According to r²SCAN+rVV10, Cu$_2$In$_2$S$_5$Zn (011) (C222$_1$, no. 20) has a surface energy of 0.7 J/m2.
According to DFT (r2SCAN), PbPd$_{16}$Si$_{15}$ (Cm, no. 8) has a net moment of 0.0 μB/atom.
At the r²SCAN+rVV10 level, Al$_{\mathrm{i}}$ in ordered Hg$_{0.2}$Cd$_{0.8}$Te (R3m, no. 160) (remark: may include the filling of a band) shows a voltage for one added Al atom of -0.42 V.
At the DFT (r2SCAN) level, Co$_4$FeGa (C2/m, no. 12) shows an energy of formation of -0.1 eV/atom.
At the HSE06, as a correction to r²SCAN+rVV10 level, AgAlHg$_2$Te$_4$ (110) (I-42m, no. 121) (against: water) shows an ionisation energy by HSE06 of 5.51 eV and an electron affinity by HSE06 of 4.54 eV.
At the DFT (r2SCAN) level, Co$_6$Nb$_5$Ta$_2$ (R-3m, no. 166) shows a largest atomic moment of 1.13 μB, a magnetisation of 0.00 T, a size of the spin polarisation at Fermi level of 0.00 % and a lead of parallel spins over the best other order of -6 meV per magnetic atom.
At the DFT (r2SCAN) level, FeO$_{36}$Y$_{17}$Zr$_6$ (P1, no. 1) shows a theoretical band gap of 0.4 eV.
At the RPBE level, the (010) surface of CdSnSbAs (Cc) shows an adsorption energy of H by RPBE of 0.03 eV, an adsorption energy of CH3 by RPBE of 0.71 eV and an adsorption energy of H less that of CH3 by RPBE of -0.68 eV.